At the optB88-vdW level, Ag2 Cd1 Ge1 S3 Te1 [P1] (remark: doubtful: it includes the strain energy of another functional's geometry) shows an energy relative to the Cm ordering of 6.117 meV/atom.